cubic silicon (Si) [Fd$\bar{3}$m, #227], K_i at the (111) ESF, charge state +1 / r2SCAN (VASP) / Bader charge of K at the lowest-energy site in or adjacent to the fault: 0.6 e / d$_{min}$(K–Si) at the lowest-energy site in or beside the fault: 2.695 Å / net atomic charge of K from Bader analysis, far from the fault: 0.5 e / distance from K to its nearest Si neighbor in the bulk-like region far from the fault: 2.587 Å
single K atom on freestanding GaS monolayer with one S vacancy in the top S layer, adsorption site on approach from below / r2SCAN+rVV10 / Bader partial charge of potassium: 0.90 e / m$_{Hirshfeld}$(K): 0.00 Bohr magnetons / net spin moment: 1 Bohr magnetons / shortest K-S distance: 3.10 Å